First-principles data

Task: estimate the GGA-PBEsol result for rhombohedral aluminium carbide (strained +2.25% in shear between [0001] and [11-20]).
Answer: hole mass (harmonic mean over directions) 0.720 m_e, energy relative to the unstrained cell 1.908 meV/atom and shear stress 2.367 GPa

Q: What does DFT-LDA give for tetragonal SrHfO3 [I4/mcm] (remark: doubtful)?
A: The hole mass (harmonic mean over directions) is 2.422 m_e.

Task: estimate the DFT-LDA result for C10H12As2O8S2 [P-1] (remark: doubtful).
Answer: hole mass (harmonic mean over directions) 2.260 m_e

Task: estimate the r²SCAN result for Zn4Li10O9 [P42/nmc] ((001)-plane biaxial strain: +1%).
Answer: hole mass (harmonic mean over directions) 1.863 m_e, energy relative to the unstrained cell 1.144 meV/atom and mean in-plane stress, positive in tension 1.932 GPa

Task: estimate the mBEEF result for KInC2O6 [R-3] (remark: doubtful).
Answer: hole mass (harmonic mean over directions) 3.764 m_e

Task: estimate the rev-vdW-DF2 result for C3H6Cl6Si3 [P-1] (under an applied pressure of 0.5 GPa).
Answer: hole mass (harmonic mean over directions) 2.709 m_e

Task: estimate the TASK result for NiRbO6I [P312] (remark: doubtful).
Answer: hole mass (harmonic mean over directions) 4.270 m_e

Task: estimate the rSCAN result for CsBrF6 (caesium hexafluorobromate) [R-3m] (remark: doubtful).
Answer: hole mass (harmonic mean over directions) 7.103 m_e

Task: estimate the GGA-PBEsol result for α-nickel(II) molybdate [C2/m] (under biaxial strain of +2.4% in the (100) plane, other dimensions fixed) (remark: doubtful).
Answer: hole mass (harmonic mean over directions) 4.095 m_e

Task: estimate the rVV10 result for C6H4N2Se [P21/c] (at 1.5 GPa) (remark: doubtful: two programs disagree under rVV10).
Answer: hole mass (harmonic mean over directions) 2.840 m_e

Task: estimate the GLLB-SC result for ZnMg3S4 [P-43m].
Answer: hole mass (harmonic mean over directions) 0.707 m_e

Task: estimate the r²SCAN result for Al3N2As [Cmc21] (+0.75% biaxial strain in the (001) plane) (remark: doubtful).
Answer: hole mass (harmonic mean over directions) 1.029 m_e

Q: What does rev-vdW-DF2 give for PtPdSe2O6 [P-1] (-3% axial strain in the [001] direction)?
A: The hole mass (harmonic mean over directions) is 1.795 m_e, the energy relative to the unstrained cell is 1.042 meV/atom and the uniaxial stress, positive in tension is -0.713 GPa.

Q: What does GGA-PBEsol give for LaPbNaBr6 [P3]?
A: The hole mass (harmonic mean over directions) is 1.068 m_e.

Task: estimate the rev-vdW-DF2 result for PF3 (trifluorophosphine) [Ama2] (under an applied pressure of 2 GPa) (remark: doubtful).
Answer: hole mass (harmonic mean over directions) 6.156 m_e

Task: estimate the HSE06+D3(BJ) result for C6H9N5Pd [P-1] (under an applied pressure of 4 GPa) (remark: doubtful).
Answer: hole mass (harmonic mean over directions) 2.536 m_e

Task: estimate the HLE17 result for ZrTeFI [R3m] (lattice fixed to that of ZrTeHI).
Answer: hole mass (harmonic mean over directions) 0.697 m_e

Q: What does r²SCAN give for phenacite-type germanium(IV) nitride (strained +1.2% in shear between [1-100] and [11-20]) (remark: doubtful: two programs disagree under PBEsol)?
A: The hole mass (harmonic mean over directions) is 5.745 m_e.

Task: estimate the r²SCAN result for Bi6WO12 [R-3].
Answer: hole mass (harmonic mean over directions) 1.051 m_e

Task: estimate the GFN1-xTB (tight binding) result for AlB6N7 [R3].
Answer: hole mass (harmonic mean over directions) 5.040 m_e, shear modulus (Hill average) 59.90 GPa, Young's modulus (Hill average) 152.7 GPa, elastic constant C11 554.8 GPa and elastic constant C12 153.3 GPa

Q: What does r2SCAN+SOC give for La2CCl2 [P-3m1]?
A: The hole mass (harmonic mean over directions) is 2.116 m_e.

Q: What does r2SCAN-L give for CdMgSe2 [Amm2] (remark: doubtful)?
A: The hole mass (harmonic mean over directions) is 0.756 m_e.

Task: estimate the DFT-LDA result for BaNiO2 [Cmcm] (+0.8% biaxial strain in the (100) plane) (remark: doubtful: the gap is so narrow that the bands may be inverted).
Answer: hole mass (harmonic mean over directions) 1.366 m_e

Task: estimate the r²SCAN result for an atomically thin sheet of GeSb2Te4 (GST-124) (uniaxial ε = +1% along the shortest lattice translation).
Answer: hole mass (harmonic mean over directions) 0.223 m_e

Q: What does rSCAN give for Cu7NaO4 [C2/m]?
A: The hole mass (harmonic mean over directions) is 0.874 m_e.

Task: estimate the GGA-PBEsol result for Sr3PbO4 [Pm-3m].
Answer: hole mass (harmonic mean over directions) 0.161 m_e, shear modulus (Hill average) 54.39 GPa, Young's modulus (Hill average) 137.3 GPa, elastic constant C11 185.1 GPa and elastic constant C12 52.03 GPa

Q: What does mBEEF give for Bi2Te3 [P-3m1] (+1% biaxial strain in the (0001) plane)?
A: The hole mass (harmonic mean over directions) is 0.418 m_e.
As measured, unstrained Bi2Te3 (R-3m) has a hole mass of 0.21 m_e (300 K).

Task: estimate the GGA-PBEsol result for Sr2HFBr2 [P-4m2] (remark: doubtful).
Answer: hole mass (harmonic mean over directions) 1.378 m_e

Q: What does TASK give for Zn2CdMgO4 [Pmm2] (remark: doubtful)?
A: The hole mass (harmonic mean over directions) is 0.965 m_e.

Task: estimate the GGA-PBEsol result for zinc-blende cadmium(II) selenide [F-43m].
Answer: hole mass (harmonic mean over directions) 0.133 m_e
In the lab, CdSe (P63mc) shows a hole mass of 0.6 m_e.

Q: What does DFT-LDA give for P (elemental phosphorus) [R-3m] (under an applied pressure of 2 GPa) (remark: doubtful: the gap is so narrow that the bands may be inverted)?
A: The hole mass (harmonic mean over directions) is 0.630 m_e.
Experimentally, P (black, Cmce) at ambient pressure has a hole mass of 0.26 m_e.

Task: estimate the GLLB-SC result for Sr2CPNIBr [Pm].
Answer: hole mass (harmonic mean over directions) 1.664 m_e